YSc2PdO [P4/mmm]
functional: DFT (r2SCAN)
N(E_F): 0.97 per eV per atom

ScMo2AlC2 MAX phase
functional: DFT (r2SCAN)
mean atomic volume: 12.7 Å³ per atom

Mg2TaMoO6 [R3]
functional: r²SCAN+U shifted to the HSE06 gap
refractive index for 589 nm light polarised normal to the c axis: 2.22
refractive index at 589 nm for light polarized along c: 2.23

ordered SnTe0.5S1.5 [C2/m]
functional: r²SCAN+SOC
r2SCAN E_g w/ SOC: 0.69 eV

CaMgAu2Al2 [P-3m1]
functional: DFT (r2SCAN)
interband contribution to ε_2 at 0.5 eV: 15
interband contribution to ε_2 at 0.75 eV: 30
interband contribution to ε_2 at 1 eV: 21
interband contribution to ε_2 at 1.25 eV: 20
interband contribution to ε_2 at 1.5 eV: 22
interband contribution to ε_2 at 2 eV: 14

Hf3Pt12Ga [P4/mmm]
functional: DFT (r2SCAN)
stiffness coefficient c11: 341 GPa
stiffness coefficient c12: 199 GPa
stiffness coefficient c13: 197 GPa
stiffness coefficient c33: 337 GPa
stiffness coefficient c44: 122 GPa
stiffness coefficient c66: 128 GPa

Zr2AuN [Cmcm]
functional: DFT (r2SCAN)
stiffness coefficient c44: 102 GPa
stiffness coefficient c55: 95.8 GPa
stiffness coefficient c66: 43.1 GPa

BaZnIn [P-6m2]
functional: DFT (r2SCAN)
In 5p orbital occupancy per atom: 3.2
centre of gravity of the occupied In 5p states with respect to the Fermi energy: -1.45 eV

Cs3Rb3CaCl8 [R-3m]
functional: hybrid DFT (HSE06)
calculated direct band gap: 6.21 eV
calculated fundamental gap including spin–orbit effects: 6.19 eV

Mg2Ir2Zn [Immm]
functional: DFT (r2SCAN)
formation enthalpy: -0.32 eV/atom

YPt5Al [P4/mmm]
functional: DFT (r2SCAN)
mean atomic volume: 16.8 Å³ per atom

Li5NbO5 [C2/m]
functional: DFT (r2SCAN)
stiffness coefficient c11: 174 GPa
stiffness coefficient c12: 76.3 GPa
stiffness coefficient c13: 31.4 GPa
stiffness coefficient c22: 272 GPa
stiffness coefficient c23: 52.8 GPa
stiffness coefficient c33: 228 GPa

Rb2PbPuTe4 [P2/m]
functional: r²SCAN+rVV10
average Bader volume of Rb: 30.4 Å^3
average Bader volume of Pb: 27.9 Å^3
average Bader volume of Pu: 22.7 Å^3
average Bader volume of Te: 49.6 Å^3

Ba2Pt6GaGe [R-3m]
functional: DFT (r2SCAN)
Ba 5p orbital occupancy per atom: 6.0
centre of gravity of the occupied Ba 5p states with respect to the Fermi energy: -13.64 eV
Pt 5d orbital occupancy per atom: 9.1
centre of gravity of the occupied Pt 5d states with respect to the Fermi energy: -3.18 eV
Ga 4s orbital occupancy per atom: 1.2
centre of gravity of the occupied Ga 4s states with respect to the Fermi energy: -7.46 eV

La2Ni3AgSn4 [P-4m2]
functional: DFT (r2SCAN)
400–700 nm absorption cross section per volume of a sphere in water in the small-particle limit: 18 μm²/μm³
700–1350 nm absorption cross section per volume of a sphere in water in the small-particle limit: 8.2 μm²/μm³

Hf3Nb2B6 [Cmmm]
functional: DFT (r2SCAN)
formation enthalpy: -0.89 eV/atom

HfTiB3 [Cmcm]
functional: DFT (r2SCAN)
Hf 5d projected DOS at the Fermi level (states/eV per Hf atom): 0.26
Ti 3d projected DOS at the Fermi level (states/eV per Ti atom): 0.73
B 2p projected DOS at the Fermi level (states/eV per B atom): 0.061

Pa2PoO7 [R-3m]
functional: DFT (r2SCAN)
m_n* parallel to the (001) plane: 8.7 mₑ
c-axis electron effective mass: 28 mₑ

barium zirconium selenide [Pm-3m]
functional: r²SCAN+rVV10
zz component of the Ba electric-field-gradient tensor in its principal axis system: 0.00 ×10²¹ V/m²
zz component of the Zr electric-field-gradient tensor in its principal axis system: 0.00 ×10²¹ V/m²
zz component of the Se electric-field-gradient tensor in its principal axis system: 1.71 ×10²¹ V/m²
asymmetry parameter of the electric field gradient at Se: 0.00

GaNb(PO4)2(SO4) [Cc]
functional: DFT (r2SCAN)
formation enthalpy: -2.22 eV/atom

SrAl4Se7 [Pmn21]
functional: r²SCAN+rVV10
valence-band separation E_v1 − E_v2: 0.00 eV

Ba2(CN2)Br2 [C2/m]
functional: r²SCAN+rVV10
electron density-of-states effective mass: 0.53 mₑ
N_C (300 K): 9.8e+18 cm^-3
E_CB2 − E_CB1: 0.52 eV
hole effective mass m_p*: 10 mₑ
hole DOS effective mass: 19 mₑ
valence-band effective DOS at 300 K: 2e+21 cm^-3

Cr(SeO3)2 [P21/c]
functional: r²SCAN+U shifted to the HSE06 gap
calculated onset–gap separation (E_onset − E_gap): 0.09 eV
threshold energy for direct absorption of 10 per micrometer: 2.17 eV
linear absorption coefficient (direct transitions, 589 nm): 6.4 per μm
theoretical maximum power conversion efficiency of a 0.5 μm thick solar cell from direct absorption: 21.1 %

ordered Li2Te0.5S0.5 [P4/mmm]
functional: DFT (r2SCAN)
mean Bader charge on lithium atoms: 0.88 e
mean Bader charge on tellurium atoms: -1.73 e
mean Bader charge on sulfur atoms: -1.78 e

Tb3CoGaS7 [P63]
functional: DFT (r2SCAN)
Tb 5d orbital occupancy per atom: 1.8
Co 3d orbital occupancy per atom: 7.4
occupied Co 3d band center relative to the valence band maximum: -2.48 eV
Ga 4s orbital occupancy per atom: 0.9
occupied Ga 4s band center relative to the valence band maximum: -8.03 eV
Ga 4p orbital occupancy per atom: 1.7

CuC8H16S4Br [I4]
functional: r²SCAN+rVV10
formation enthalpy: -0.14 eV/atom

SrAgZn [Imm2]
functional: DFT (r2SCAN)
calculated bandgap: 0.00 eV

RbTlZnBr4 [P21/m]
functional: r²SCAN+rVV10
convex hull distance ΔE_hull: 7 meV atom⁻¹
energy of cohesion: 2.85 eV/atom
D_calc: 4.89 g/cm³
E_form (SOC): -1.280 eV/atom

Bi2AsSe [R-3m]
functional: r²SCAN+rVV10
CIELAB lightness L*: 93
CIELAB a* (+ red, − green): -1
CIE b*: -1
chroma in the CIE L*a*b* colour space: 1

TaVB3 [Cmcm]
functional: DFT (r2SCAN)
interband contribution to ε_2 at 0.5 eV: 87
interband contribution to ε_2 at 0.75 eV: 60
interband contribution to ε_2 at 1 eV: 51
interband contribution to ε_2 at 1.25 eV: 34
interband contribution to ε_2 at 1.5 eV: 27
interband contribution to ε_2 at 2 eV: 22

Rb3NaAg2Sb2 [Pm]
functional: r²SCAN+rVV10 shifted to the HSE06 gap
calculated onset–gap separation (E_onset − E_gap): 0.42 eV
threshold energy for direct absorption of 10 per micrometer: 2.17 eV
linear absorption coefficient (direct transitions, 589 nm): 7.2 per μm
theoretical maximum power conversion efficiency of a 0.5 μm thick solar cell from direct absorption: 19.7 %

CaZrPt2As2 [P63/mmc]
functional: DFT (r2SCAN)
zz component of the Ca electric-field-gradient tensor in its principal axis system: 0.47 ×10²¹ V/m²
asymmetry parameter of the electric field gradient at Ca: 0.00
absolute value of eQV_zz/h at the calcium nucleus: 0.466 MHz
highest nuclear quadrupole resonance frequency of calcium: 0.100 MHz
zz component of the Zr electric-field-gradient tensor in its principal axis system: 3.15 ×10²¹ V/m²
asymmetry parameter of the electric field gradient at Zr: 0.00